First-principles data

r2SCAN+rVV10 run on NaLi9Pt7As4 (P-6) finished: density = 9.26 g/cm³, energy above competing phases = 169 meV/atom, cohesive energy = 3.89 eV/atom, states at Fermi level = 0.28 per eV per atom
DFT (r2SCAN) run on MgPtCdGa (P-3m1) finished: density = 9.23 g/cm³, cohesive energy = 3.41 eV/atom, states at Fermi level = 0.23 per eV per atom
DFT (r2SCAN) run on Sr3PoO6 (P21/c) finished: density = 5.98 g/cm³, energy above competing phases = -117 meV/atom, cohesive energy = 4.79 eV/atom
DFT (r2SCAN) run on Ca2MnN2 (C2/m) finished: density = 3.48 g/cm³, energy above competing phases = 25 meV/atom, cohesive energy = 4.34 eV/atom
DFT (r2SCAN) run on paratellurite (TeO2) finished: density = 5.86 g/cm³, energy above competing phases = -63 meV/atom, cohesive energy = 3.71 eV/atom; vs lab value: density 6 g/cm³ (paratellurite, 293 K), cohesive energy 3.57 eV per atom (heats of formation)
DFT (r2SCAN) run on MgRh2IrGaGe (Pnma) finished: density = 11.24 g/cm³, energy above competing phases = 47 meV/atom, cohesive energy = 4.99 eV/atom, states at Fermi level = 0.35 per eV per atom
r2SCAN+rVV10 run on BaZrSe3 (Pnma) finished: density = 5.64 g/cm³, energy above competing phases = -38 meV/atom, cohesive energy = 5.21 eV/atom
DFT (r2SCAN) run on SrLaIn2As3 (P3m1) finished: density = 5.55 g/cm³, energy above competing phases = 33 meV/atom, cohesive energy = 3.80 eV/atom
DFT (r2SCAN) run on Ba6Ge14Si9TeO54 (P3) finished: density = 4.41 g/cm³, energy above competing phases = 32 meV/atom, cohesive energy = 5.54 eV/atom
r2SCAN+rVV10 run on TeSe2 (P-3m1) finished: density = 5.76 g/cm³, energy above competing phases = 12 meV/atom, cohesive energy = 2.64 eV/atom
DFT (r2SCAN) run on LaRhGe (P4/nmm) finished: density = 7.90 g/cm³, energy above competing phases = 56 meV/atom, cohesive energy = 5.35 eV/atom, states at Fermi level = 0.52 per eV per atom
DFT (r2SCAN) run on Sc4Zr2C5 (C2/m) finished: density = 4.38 g/cm³, energy above competing phases = 57 meV/atom, cohesive energy = 6.68 eV/atom, states at Fermi level = 0.07 per eV per atom
DFT (r2SCAN) run on Sr6CrTi5IrV11O48 (P1) finished: density = 3.78 g/cm³, energy above competing phases = 12 meV/atom, cohesive energy = 6.04 eV/atom
DFT (r2SCAN) run on ZrCuSb (F-43m) finished: density = 7.60 g/cm³, energy above competing phases = 340 meV/atom, cohesive energy = 4.25 eV/atom, states at Fermi level = 0.67 per eV per atom
DFT (r2SCAN) run on BiAsO3 (P21/c) finished: density = 6.50 g/cm³, energy above competing phases = 29 meV/atom, cohesive energy = 4.05 eV/atom
r2SCAN+rVV10 run on GdIn16CrAs6Se36 (P1) finished: density = 5.46 g/cm³, energy above competing phases = 45 meV/atom, cohesive energy = 3.33 eV/atom
r2SCANh run on Zn15Sn16GeAs8P24 (P1) finished: density = 4.78 g/cm³, energy above competing phases = 34 meV/atom
r2SCAN+rVV10 run on AgZnF7 (Imma) finished: density = 4.12 g/cm³, energy above competing phases = 18 meV/atom, cohesive energy = 2.61 eV/atom
DFT (r2SCAN) run on ScCoSi2 (Cmcm) finished: density = 4.51 g/cm³, energy above competing phases = 70 meV/atom, cohesive energy = 5.18 eV/atom, states at Fermi level = 0.45 per eV per atom
DFT (r2SCAN) run on Tl3Ba7F23 (P-3) finished: density = 5.89 g/cm³, cohesive energy = 4.64 eV/atom
revTPSS run on Zr4Ru7As6 (Im-3m) finished: density = 9.54 g/cm³, states at Fermi level = 0.51 per eV per atom
r2SCAN+rVV10 run on PbBeF4 (Pnma) finished: density = 6.53 g/cm³, energy above competing phases = -36 meV/atom, cohesive energy = 4.85 eV/atom
DFT (r2SCAN) run on Ca2BN2H (P21/m) finished: density = 2.55 g/cm³, energy above competing phases = 89 meV/atom, cohesive energy = 4.83 eV/atom; vs lab value: Ca2BN2H (orthorhombic, Pnma): density 2.365 g/cm³ (calculated from X-ray cell)
r2SCANh run on B37N35 (Pm) finished: density = 2.19 g/cm³, energy above competing phases = 63 meV/atom
DFT (r2SCAN) run on Tl4Nb4O13 (F-43m) finished: density = 7.73 g/cm³, energy above competing phases = 45 meV/atom, cohesive energy = 5.58 eV/atom, states at Fermi level = 0.03 per eV per atom
DFT (r2SCAN) run on Ba21OSe6S8F12 (P-31m) finished: density = 4.71 g/cm³, energy above competing phases = 31 meV/atom, cohesive energy = 5.04 eV/atom
DFT (r2SCAN) run on KCu3S2 (R-3m) finished: density = 4.23 g/cm³, energy above competing phases = 56 meV/atom, cohesive energy = 3.61 eV/atom; vs lab value: KCu3S2 (CsAg3S2 type, C2/m): density 4.46 g/cm³ (X-ray density, X-ray diffraction)
DFT (r2SCAN) run on Li3Nb6O11 (P-3m1) finished: density = 5.38 g/cm³, energy above competing phases = 121 meV/atom, cohesive energy = 6.24 eV/atom, states at Fermi level = 0.04 per eV per atom
r2SCAN+rVV10 run on Li3YSb2 (P-3m1) finished: density = 4.64 g/cm³, energy above competing phases = -19 meV/atom, cohesive energy = 3.44 eV/atom, states at Fermi level = 0.01 per eV per atom
DFT (r2SCAN) run on SrGe (P21/c) finished: density = 4.68 g/cm³, energy above competing phases = 71 meV/atom, cohesive energy = 3.49 eV/atom
DFT (r2SCAN) run on Mg15Te4Se11 (P3m1) finished: density = 3.43 g/cm³, energy above competing phases = 25 meV/atom, cohesive energy = 3.42 eV/atom
DFT (r2SCAN) run on BaHfN2 (P4/nmm) finished: density = 7.97 g/cm³, cohesive energy = 6.07 eV/atom